First-principles data

Within PBE0-D3(BJ)//ωB97X-D3(BJ), gaseous CrO(NH2NH)(OH)Cl2 (remark: spin-contaminated; hybrids probably favor this open-shell state too much) is found to have a spin-state energy of the triplet with respect to the singlet of 2.4 kJ/mol. gaseous Ru(NH2)2Cl2(CO)2 was studied in ωB97M-V//ωB97X-D3(BJ), where its spin-state energy of the triplet with respect to the singlet equals 42.4 kJ/mol.